Compound, Symmetry, System, Theory, Remark, Result, experiment
Mg₂Au₉Zn, P4/mmm, "neutral interstitial B atom (Bᵢ), 24-site supercell", DFT (LDA), -, DOS within ~0.4 eV of EF 0.288 states/eV per atom, -
Na2Li2IrO4, C2/m, -, MACE-MPA-0 (machine-learned potential), -, V/N 11.8 A^3/atom, -
Cd₇HgS₇Se, R3m, "neutral Cd-site vacancy (VCd) (site 7 of 7), 48-site supercell", r²SCAN+D4, "doubtful: the moment doesn't fit the electron count, so bands are partly filled on this k-mesh", calculated largest energy gap near the Fermi level 0.639 eV; calculated HOMO-LUMO gap 0.000 eV, -
Y₃IrO₇, Cmcm, -, DFT-r2SCAN, -, DOS within ~0.4 eV of EF 0.228 states/eV per atom; spin polarization near the Fermi level -82.02 %; largest atomic spin magnetic moment 0.997 μ_B, -
SrSeO₃, Pnma, "(100) facet, 18.7 Å thick film", DFT (LDA), -, calculated minimum direct band gap 3.898 eV, -
Ga₅AlAs₃Sb₃, Cm, "Se at the As position (SeAs) (site 3 of 3), 1 of 9 replaced", DFT-r2SCAN, -, a 13.89 angstrom; lattice parameter b 4.208 angstrom; lattice parameter c 11.83 angstrom; ⟨d⟩ from the doped site to its 4 NNs 2.586 angstrom; per-atom volume change ΔV/V0 1.203 %, -
Hf₅Ga, Cmmm, "(010) facet, 19.6 Å thick film", DFT (LDA), -, DOS within ~0.2 eV of EF 1.334 states/eV per atom, -
Ba5SSe4, Immm, "(100) surface, 6.9 Å film", DFT-PBEsol, -, ionisation energy 3.54 eV, -
KCdN₃O₆, R3, "Mg at the K position (MgK), 1 of 4 replaced", r²SCAN+D3(BJ), -, calculated largest energy gap near the Fermi level 2.083 eV; calculated HOMO-LUMO gap 0.181 eV, -
YVGe, P4/nmm, -, r²SCAN+D3(BJ), -, DOS within ~0.2 eV of EF 0.445 states/eV per atom; spin polarization near the Fermi level 36.29 %; largest atomic spin magnetic moment 0.263 μ_B, -
Y₃Sc₃RuBi₂, P31m, "Pb at the Bi position (PbBi), 1 of 6 replaced", SOGGA11, doubtful: it includes the strain energy of another functional's geometry, substitutional energy 0.57 eV, -
Cu2AgInTiSe4, P-42m, -, DFT-PBEsol, doubtful, total (electronic + ionic) dielectric constant 12.0, -
Li2MgTiO4, I-4m2, "(100) surface, 8.1 Å film", r²SCAN+D3(BJ)-ATM, -, ionisation energy 6.04 eV, -
MnPt₃O₈, -, "Sb at the Pt position (SbPt) in a sheet, 1 of 9 replaced", r²SCAN+rVV10, -, total spin magnetic moment of the cell 10 μ_B; largest atomic spin magnetic moment 3.179 μ_B, -
Ba₂LiAgCu₂As₄, P4̄m2, -, HSE03, -, calculated bandgap 0.00 eV, -
In₄GaTe₅, Immm, "(001) facet, 10.8 Å thick film", DFT-HSE06, -, DOS within ~0.2 eV of EF 0.340 states/eV per atom, -
CuInGa4O8, F-43m, "neutral In-on-Ga antisite, 28-atom cell", DFT-PBEsol, -, DOS within ~0.4 eV of EF 0.425 states/eV per atom; spin polarization near the Fermi level -11.85 %; total spin magnetic moment of the cell 0.217 μ_B; largest atomic spin magnetic moment 0.103 μ_B, -
ThCl₄, I4₁/a, -, HISS+SOC, -, calculated minimum direct band gap 6.205 eV, -
GdBiO4, P21/c, "(001) surface, 3.9 Å film", DFT-r2SCAN, -, surface energy 1.07 J/m^2, -
W4Cr5, I4/mmm, "(100) surface, 8.9 Å film", HISS, -, DOS within ~0.2 eV of EF 0.471 states/eV per atom, -
Sr₂Ga₂Ge, C2/m, "(001) facet, 10.5 Å thick film", PET-MAD-S 1.6 (machine-learned potential), -, surface energy 0.72 J/m^2, -
Ta₂W₃Mo₃, Pmm2, "neutral interstitial O atom (Oᵢ), 32-site supercell", HSE03, -, DOS within ~0.4 eV of EF 0.393 states/eV per atom, -
Hf5ZrN6, Cm, -, DFT-HSE06, -, DOS within ~0.4 eV of EF 0.195 states/eV per atom, -
SiSe₂, P2₁/c, "Ag at the Si position (AgSi) (site 1 of 2), 6.25% Ag doping", HSE06+D3(BJ), -, calculated largest energy gap near the Fermi level 1.348 eV; calculated HOMO-LUMO gap 0.739 eV; total spin magnetic moment of the cell 1 μ_B; largest atomic spin magnetic moment 0.224 μ_B, undoped SiSe2 (phase not stated): band gap = 2.4 eV
Cr₂HfVN₄, R3m, -, DFT-r2SCAN, -, a 3.047 angstrom; lattice parameter c 29.18 angstrom; mass density 8.268 g/cm³; mean nearest-neighbour (NN) spacing 2.108 angstrom; minimum interatomic distance 2.088 angstrom, -
NbW, Cmmm, -, SevenNet-0 (machine-learned potential), -, V/N 17.1 A^3/atom, -
Ca₂PtO₄, Pbam, "neutral O-site vacancy (VO) (next to 4 Ca and 1 Pt), 28-atom supercell, referenced to the pure elements", DFT-PBEsol, -, formation energy 3.67 eV, -
InGa3P3As, Pm, -, GFN1-xTB (tight binding), -, V/N 23.4 A^3/atom, -
Nb₆PtAg, Pm3̄, -, r²SCAN+rVV10, -, DOS within ~0.4 eV of EF 1.010 states/eV per atom, -
ScNbGe, I4/mmm, "(001) facet, 14.8 Å thick film", HSE12, doubtful: it includes the strain energy of another functional's geometry, surface energy 1.01 J/m^2, -
Hg₃STe₂, I4̄m2, "(100) facet, 6.7 Å thick film", DFT-PBEsol, -, calculated minimum direct band gap 0.449 eV, -
SrThBr6, -, "S substituting for Br (next to 2 Th) in a sheet, 1 in 24", HISS, -, calculated HOMO-LUMO gap 2.406 eV; total spin magnetic moment of the cell 1 μ_B; largest atomic spin magnetic moment 0.759 μ_B, -